First-principles data

According to HSE06, TaIrGe (space group F-43m) (+2.4% biaxial strain in the (110) plane, other dimensions held) has a calculated minimum direct band gap of 2.275 eV.
According to HSE06, AgAlO2 (space group P63/mmc) (+1.5% biaxial strain in the (11-20) plane) has a calculated band gap of 2.69 eV. Experiment gives unstrained AgAlO2 (β, cristobalite type) a band gap of 2.95 eV.
At the r2SCAN level, orthorhombic TiTaCo2Si2 (space group Amm2, No. 38) shows a lowest zone-center optical phonon frequency (negative if imaginary) of 93.14 cm⁻¹.
At the PET-MAD-S 1.6 (machine-learned potential) level, tetragonal AlBN2 (space group P-4m2, No. 115) shows a volume per atom of 8.0 Å3/atom.
According to HISS, rhombohedral ordered Cd0.25Hg0.75Te (space group R3m, No. 160) has a calculated band gap of 0.55 eV.
At the PBEsol level, tetragonal Ag3PdAl3 (space group I4mm, No. 107) (remark: doubtful: the cell and its end members may not have kept one structure) shows a mixing enthalpy with respect to Immm Ag4Al3 and Immm Pd4Al3 of -34.36 meV/atom.
At the r2SCAN level, β-Al2TiO5 (space group Cmcm, No. 63) (+2.4% uniaxial strain along [010]) shows a volume per atom of 10.3 Å3/atom.
At the PBEsol level, Na3VO4 (space group P-43m) shows a VRH shear modulus G of 20.03 GPa, a Hill-averaged Young's modulus of 53.23 GPa, an elastic stiffness c11 of 75.80 GPa, an elastic stiffness c12 of 39.72 GPa and an elastic stiffness c44 of 21.48 GPa.
According to PBEsol, orthorhombic PdNiSi2 (space group Pmn2_1, No. 31) (on the lattice of CoNiSi2) has an intrinsic resistivity at 300 K of 12.6 uOhm cm.
At the PBEsol level, CaPdAl6 (space group P4/mmm) (-0.8% biaxial strain in the (001) plane) shows a calculated band gap of 0.00 eV.
According to r²SCAN0, tetragonal BeO (space group P4_2/mnm, No. 136) has a calculated band gap of 10.36 eV. Experiment gives BeO (P63mc) a band gap of 10.59 eV (ground-state structure, not zinc-blende; at Γ).
At the r²SCAN+SOC level, cubic V3Mo5 (space group Im-3m, No. 229) shows a N(E) within ~0.2 eV of EF of 0.519 states/eV per atom.